First-principles data

With r²SCAN, we obtain for an In_Cd center (site 1 of 4) in Cd₄Zn₃Te₇ [R3m, rhombohedral] (1 in 12) a lattice constant a of 4.494 Å, a lattice constant c of 78.25 Å, a mean distance from the doped site to its 4 nearest neighbours of 2.912 Å and a change in volume per atom of 0.830 %.